Simulation summary

Formula & Symmetry & Case & Theory & Remark & Result \\
\hline
Ti3NbMo2Al4 & P1 & - & MS-B86bl & doubtful: it includes the strain energy of another functional's geometry & ΔE_f -0.3 eV atom⁻¹ \\
VCo3 & Pm-3m & As substituting for Co, 1 in 24 & DFT (PBEsol) & - & average DOS within approximately ±0.4 eV of the Fermi level 0.906 states/eV per atom \\